Calculated properties

compound	case	theory	remark	result
reaction Al(CH3CH(CH2)CH3)* → Al* + CH3CH(CH2)CH3* on Al/Rh-terminated RhAl(110)	-	optB88-vdW//rev-vdW-DF2	this method puts whole depositions too far uphill	energy change of the surface reaction, each species adsorbed on its own 0.89 eV
elementary step Al(CH3CH(CH2)CH3)F2* → F* + Al(CH3CH(CH2)CH3)F* on the Al termination of RuAl(100)	-	r2SCAN+rVV10//rev-vdW-DF2	this method puts whole depositions too far uphill	energy change of the surface reaction, each species adsorbed on its own 1.06 eV
clean Cu(111) surface	reaction SiH(NMe2)3 → SiH(NMe2)2* + NMe2* (SiH(NMe2)3 = tris(dimethylamino)silane), 0.88 nm² cell	optB88-vdW//r2SCAN+rVV10	not checked against measurements	energy change of reaction from isolated reactants to adsorbed products -0.45 eV
reaction Mo((CH3)3CN)(N(CH3)2)* → Mo(N(CH3)2)* + (CH3)3CN* on Mo/N-terminated β-Mo2N(001)	-	r2SCAN+rVV10//rev-vdW-DF2	this method puts whole depositions too far uphill; the program warned about an electronic state	energy change of the surface reaction, each species adsorbed on its own 1.13 eV